DFT results

SiO2(101) surface in the α-cristobalite phase with a silanol number of 4.9 OH/nm² (single silanols), etch step (*O)TiF3 + HF(g) + H2O(g) → *OH + H2O(g) + TiF4(g) (HF breaking the last Ti-O back bond, with H2O as the proton's relay; once the site has reacted with 2 HF; Ti in place of the reacting Si atom; the site also has a dative bond to *OH), 1.63 nm² slab model by RPBE//r²SCAN+rVV10 (remark: r2SCAN+rVV10 missed its lab check on barriers; a higher saddle may lie on the way; the saddle covers only a later part of the step; the saddle covers only part of the step) -> reverse barrier from the adsorbed products 1.20 eV
diamond cubic Si (space group Fd-3m), Sb on Si's site next to a vacancy of Si, charge -2, spin 1/2, about D3d symmetry, nucleus: Si with 4 Si at 2.36 to 2.37 Å, 6.06 Å from the atom with the most spin, mean of 6 alike by hybrid DFT (HSE06) (remark: probably depends on the cell's size; sensitive to the k-mesh) -> integrated spin magnetization in the atom's Voronoi volume 0.007 electrons, local s-channel spin population (PAW-sphere projection) 0.001 electrons, PAW-sphere p spin population of the atom 0.003 electrons
amorphous In-Zn-O with In:Zn = 5:1, Zn atom (bonded to 4 O at 1.93 to 2.04 Å), undefected host, quenched structure no. 1 by HSE06 on r²SCAN geometries (remark: such values missed their lab check; a learned potential made the glass; the sign means little, as η is near 1) -> ⁶⁷Zn quadrupolar coupling constant C_Q 23.8 MHz
W(110) with 3.5×10¹⁴ cm⁻² Br adsorbed on the terrace, etch step *WBr3 + *Br → WBr4(g) (the W is an adatom, and takes Br from the terrace), A = 1.13 nm² per surface cell by rev-vdW-DF2//r²SCAN+rVV10 (remark: not checked against measurements; its electronic state is in doubt; the initial surface has a lower form; the open-shell product is less sure) -> ΔE_rxn (to separated products) 6.10 eV
Pca2₁ HfO2 with 3.12% Ca on cation sites, compensated by vacancies on 1.56% of O sites, polar-phase (111) in-plane lattice, ε∥ = 0%, this phase in its lowest-energy epitaxial orientation, single quasirandom Hf31CaO63 supercell by HSE06 on r²SCAN+rVV10 geometries (remark: not checked against measurements) -> HOMO energy relative to the polar Pca2_1 film, anion-aligned 0.00 eV, conduction-band-minimum shift from the polar Pca21 film's value, anion-aligned 0.00 eV
clean SnO2(110) (rutile), reaction Sn(OCH3)3* + CH3OH(g) → Sn(OCH3)4* + H* (on O) at a top Sn atom (originally bonded to 5 O), A = 1.29 nm² per surface cell by RPBE//r²SCAN+rVV10 (remark: not checked against measurements; a state may be metastable; sensitive to the slab's thickness) -> energy of reaction for ligand uptake -0.04 eV
gas-phase DEA channel Al(SiH3)Cl2 + e⁻ → AlCl2 + SiH3⁻ by CCSD(T)//ωB97X-D3(BJ) (remark: not checked against measurements) -> thermochemical threshold at 0 K 1.66 eV
formation of MoO(SiH2ClO)ClI2 from MoO2I2 and SiH2Cl2 via gas-phase addition by ωB97X-D3(BJ) -> Hirshfeld partial charge on the Mo atom of the first reactant 0.75 e, d(Si–Cl) of the reacting bond in the second reactant 2.04 Å, Si-Cl Mayer BO (reacting bond, reactant 2) 1.18, Hirshfeld partial charge on the Si atom of the second reactant 0.35 e
O interstitial defect in amorphous InGaZnO4, charge -2, as an oxide ion, with O bonded to Zn at 1.89 Å, In at 2.07 Å, In at 2.20 Å, In at 2.33 Å by DFT (r2SCAN) (remark: a learned potential made the glass) -> highest harmonic wavenumber of the defect with the host atoms frozen 639 cm-1, AIM charge q(O) of that atom -1.28 e
Ga-As bond breaking by HCl(aq) in GaAs modeled as a Ga(OH)2(H2O)-AsH2 cluster, direct mechanism with no adduct intermediate, 3 additional explicit waters, preformed etchant complex at 1 mol/L by PBE0-D3(BJ)/SMD//B3LYP-D4 (remark: this method missed its lab check; includes the metal's uptake of water; the metal may hold too few waters) -> G_rel of the reactant complex (RC) at 25 °C, with the infinitely separated reactants set to zero -31.1 kJ mol⁻¹, free energy of activation for step 1 (hydrogen transfer) relative to the separate reactants at 25 °C 21.4 kJ mol⁻¹, ΔG(intermediate) vs. separated reactants (bond intact, no new ligand on the metal except H2O, 25 °C) 3.3 kJ mol⁻¹, Gibbs energy of the second transition state relative to the separated reactants (Ga-Cl forms and Ga-As breaks, 25 °C) 10.9 kJ/mol, ΔG(separated reactants → product complex) at 25 °C -34.5 kJ mol⁻¹
(0001)-oriented β-Si3N4 with surface concentrations of 6.0 × 10¹⁴ NH2/cm² and 6.0 × 10¹⁴ NH/cm², surface N atom (bonded to 2 H and Si, and to Zr of the adsorbate; donating an H bond to N; level with the adsorbate-free surface's top heavy atom) beside intact adsorbed ZrCl4, at a coverage of 0.67/nm² by HSE06 ΔSCF on r²SCAN+rVV10 geometries (remark: its lab check passed, but had no case like this) -> N 1s BE (vs. E_vac of the adsorbate-free surface, one-point calibration to experiment) 402.72 eV, binding energy offset of the nitrogen 1s photoemission peak from the substrate's own peak 2.28 eV
AlN (wurtzite), Sb content 25% of cation sites, 0 GPa, Al36Sb12N48 quasirandom supercell, single configuration, one polar domain by DFT (LDA) (remark: not checked against measurements) -> C11 254 GPa, C12 115 GPa, C13 107 GPa, C33 293 GPa, C44 82 GPa
H-terminated Si0.5Ge0.5(100)-(2×1) with one H per dimer atom, etch step (*Si)2SiF2 + HF(g) → (*Si)SiF3 + *SiH (HF breaking the Si-Si back bond; once the site has reacted with 1 HF), initial d(Si–F) = 1.60 and 1.61 Å, d(Si–Si) = 2.34 and 2.35 Å at the reacting Si, 2.35 Å bond cleaved, 1.22 nm² supercell by transition-state theory on r²SCAN+rVV10 (remark: this method missed its lab check on barriers; a lower path may exist; one random arrangement of the alloy) -> log₁₀ of the barrier-crossing rate (s⁻¹ per free site) from the gas phase at 25 °C and 1 Torr -15.9, log₁₀ of the barrier-crossing rate (s⁻¹ per free site) from the gas phase at 250 °C and 1 Torr -7.8, log₁₀ of the barrier-crossing rate (s⁻¹ per free site) from the gas phase at 600 °C and 1 Torr -3.4, log10 of the elementary-step rate constant in s⁻¹ from the adsorbed state at T = 25 °C -11.4, log10 of the elementary-step rate constant in s⁻¹ from the adsorbed state at T = 250 °C -1.4, log10 of the elementary-step rate constant in s⁻¹ from the adsorbed state at T = 600 °C 4.0
amorphous SiO2 with one OH group to six Si (modelled as Si36O75H6), one CO2 molecule, at one cell's bottleneck, in a ring of 9 Si and 9 O atoms, centred 1.22 Å from the nearest atom of the undisturbed glass, closest contact C to O 2.44 Å, at the transition state by r²SCAN+rVV10 (remark: the glass is a bond-switching model; a lower path may be missing) -> 7th highest harmonic frequency of the guest (host atoms fixed) 180 cm-1, 8th highest harmonic frequency of the guest (host atoms fixed) 160 cm-1
ordered Ga0.125Al0.875N (space group Cm, monoclinic), antimony substituting for gallium, ordered alloy by DFT (r2SCAN) -> local magnetic moment on the Sb atom in charge state -1, within its PAW sphere 0.19 μ_B
rutile TiO2 (space group P42/mnm, tetragonal), interstitial cobalt by r²SCAN with HSE06 band edges (remark: a lower state may be missing; less sure for a partly filled d or f shell; the host's gap is unsure) -> (+4/+3) thermodynamic transition level above the valence band edge 0.74 eV, (+4/+3) thermodynamic transition level below the conduction band edge 2.64 eV, (+3/+2) thermodynamic transition level above the valence band edge 2.21 eV, (+3/+2) thermodynamic transition level below the conduction band edge 1.16 eV, (+2/+1) thermodynamic transition level above the valence band edge 2.57 eV, (+2/+1) thermodynamic transition level below the conduction band edge 0.81 eV
Ir(111) with adsorbed (CH3)2NNH2 by detailed balance with unit sticking on r²SCAN+rVV10//rev-vdW-DF2 (remark: the same calculation in rev-vdW-DF2 missed its lab check on binding energies) -> log10(k_des/s⁻¹) at 200 °C -4.1, log10(k_des/s⁻¹) at 300 °C -0.2, log10(k_des/s⁻¹) at 400 °C 2.4
reaction between NH3 and Zn(OH)(OZn(OH)(H2O)2)(H2O)2 in water yielding Zn(OH)(NH2)(H2O)2 and Zn(OH)2(H2O)2, undissociated solutes at 1 mol L⁻¹ in pure water, no explicit solvent molecules by LC-ωPBE-D3(BJ)/SMD//B3LYP-D4 (remark: checked against only a few measurements) -> reaction free energy at 25 °C 22.2 kJ mol⁻¹
gaseous Al(EtCp), name: (ethylcyclopentadienyl)aluminium by binary-encounter-Bethe (BEB) theory on Hartree-Fock orbitals with an ωB97M-V threshold (remark: not checked against measurements) -> total ionisation cross section σ_ion for 50 eV electrons 18.6 Å², total ionisation cross section σ_ion for 70 eV electrons 19.2 Å², total ionisation cross section σ_ion for 100 eV electrons 18.3 Å², total ionisation cross section σ_ion for 200 eV electrons 14.1 Å², total ionisation cross section σ_ion for 500 eV electrons 8.14 Å², total ionisation cross section σ_ion for 1000 eV electrons 4.90 Å²
the aqueous conversion of [Hg(C2H3N3)(H2O)5]²⁺ (octahedral, singlet, ligand bound by 1 ring N, protonated at ring N) to [Hg(C2H3N3)(H2O)4]²⁺ (trigonal bipyramidal, singlet, ligand bound by 1 ring N, protonated at ring N), balanced by liquid water; ligand, in any protonation state: 1,2,4-triazole by r²SCAN-D4/SMD//B3LYP-D4 with no outer waters (remark: not checked against measurements) -> ΔG°(25 °C) 1.8 kJ mol⁻¹
amorphous Si2N2O with 1.7 NH2, 3.4 OH and 3.4 NH per nm², reaction N-H* + GeCl4 → N-GeCl3* + HCl, 1.18 nm² cell, gas at 10 Pa by transition-state theory on ωB97M-V//r²SCAN+rVV10 (remark: r2SCAN+rVV10 missed its lab check on sticking probabilities; includes a surface proton's move; its edge-sharing tetrahedra may be unusually reactive; one patch of a glass that a learned potential made; the slab has a lower form) -> kB T² d ln k/dT for the reaction from the adsorbed state at 250 °C 0.69 eV, base-10 logarithm of the unimolecular rate constant from the adsorbed state in s⁻¹ at 250 °C 6.0
gaseous NiF(dmap)⁺, doublet, cation of: (1-dimethylamino-2-propoxo)fluoronickel by ωB97M-V//ωB97X-D3(BJ) -> change in electronic energy from doublet to quartet 0.48 eV
RhSi (space group P213), Rh on Si's site paired with one Si vacancy by DFT (r2SCAN) (remark: not checked against measurements) -> pairing energy (Si vacancy and Rh on Si's site, positive if bound) 0.24 eV
gaseous TiCl(NMe2)2, name: chlorobis(dimethylamido)titanium by ωB97X-D3(BJ) -> Hirshfeld atomic charge of Ti 0.46 e, Hirshfeld atomic charge of Cl -0.27 e, Hirshfeld charge per dimethylamido ligand -0.10 e, Hirshfeld spin density on Ti 1.00, Hirshfeld spin density on Cl 0.01, integrated Hirshfeld spin density on each dimethylamido ligand 0.00
sandwich of non-crystalline SiO2 between molybdenum (110) slabs enriched in oxygen by 1.8 atoms per nm², O atom (bonded to 1 Si at 1.60 Å and 1 Mo at 1.95 Å with an angle of 151°; 2.0 Å into the amorphous SiO2 from the electrode's outer plane) in a stack by LAK ΔSCF on r²SCAN geometries (remark: atoms' shifts narrowly missed their lab check; one small model of the interface; the stack has a lower, rebuilt form; the shift's zero is unsure by a few tenths of an eV) -> oxygen 1s binding energy minus its average over the amorphous SiO2 region 3 to 5.5 Å away from the metal -2.01 eV
E-phase NiTiSi, r2SCAN-relaxed structure, b < a < c by HSE06 + Boltzmann transport with a constant mean free path (remark: not checked against measurements) -> transverse Lorentz-force magnetoresistance Δρ/ρ (mean over three axes, B × MFP = 100 T nm) 4.7 %, transverse Lorentz-force magnetoresistance Δρ/ρ (mean over three axes, B × MFP = 1000 T nm) 150 %, orbital contribution to the longitudinal magnetoresistance at Bλ = 100 T nm, averaged over x, y and z 1.0 %, orbital contribution to the longitudinal magnetoresistance at Bλ = 1000 T nm, averaged over x, y and z 15 %
reaction Ru(Me-amd)2(CO)2* → Ru(Me-amd)(CO)2* + Me-amd* on Ru(10-15), Me-amd: N,N'-dimethylacetamidinate by harmonic transition-state theory on r²SCAN+rVV10//rev-vdW-DF2 (remark: the same calculation in rev-vdW-DF2 missed its lab check on barriers) -> log10 k_fwd (s⁻¹) at 200 °C 11.8, log10 k_fwd (s⁻¹) at 300 °C 12.0, log10 k_fwd (s⁻¹) at 400 °C 12.2, log10 of the reverse rate coefficient in s⁻¹ per surface site at 300 °C, for unit coverages of the reacting species -5.5, log10 of the probability of reaction per surface impingement from the gas at 300 °C 0.0
Zn4Pt4La3 (space group Immm, orthorhombic), r²SCAN geometry, a < b < c setting by r²SCAN with spin–orbit coupling -> product of bulk resistivity and electron mean free path for current along a, with constant mean free path 14.4 ×10⁻¹⁶ Ω m², ρλ along the b axis at constant λ 23.2 ×10⁻¹⁶ Ω m², resistivity–mean free path product for transport along c, constant-λ approximation 34.0 ×10⁻¹⁶ Ω m², ρλ (constant λ, from direction-averaged σ) 21.1 ×10⁻¹⁶ Ω m²
oxygen interstitial defect in a-In-Zn-O, In/Zn = 1/1, at a site where it rests at charge 0 as a peroxide ion, with O bonded to Zn at 2.08 Å, In at 2.18 Å, and O bonded to Zn at 1.96 Å, In at 2.19 Å, Zn at 2.36 Å, Fermi level at the conduction band minimum, against ½O2 by DD-PBE0 (remark: a learned potential made the glass; not checked against measurements, and a related check on crystals missed; a single hole may be bound too weakly; one site in one model) -> charged-state formation energy (q = -1) 0.51 eV
monoclinic HfO2, pair made of interstitial fluorine and fluorine substituting for oxygen, charge +1, spin 1/2, on the O site with 3 Hf at a mean 2.08 Å, about C1 symmetry, nucleus: Hf with 7 O at 2.04 to 2.24 Å, 4.24 Å from the atom with the most spin by r²SCAN on HSE06 geometries (remark: a lower, rearranged state exists; the isotropic part lacks core polarization) -> ¹⁷⁷Hf isotropic hyperfine parameter a_iso 11.5 MHz, b(¹⁷⁷Hf) in A∥ = a + 2b 2.88 MHz
CO⁺ + Ru(CO)2(PF3) + 2e⁻ fragmentation channel of gas-phase Ru(CO)3(PF3) under electron impact by r²SCAN-D4//ωB97X-D3(BJ) (remark: not checked against measurements) -> thermochemical threshold at 0 K 15.77 eV
surface reaction MoOBr2_ads → MoBr2_ads + O_ads on single-crystal Mo(111) by optB88-vdW//rev-vdW-DF2 (remark: the same calculation in rev-vdW-DF2 missed its lab check) -> transition-state energy relative to the adsorbed reactant 0.51 eV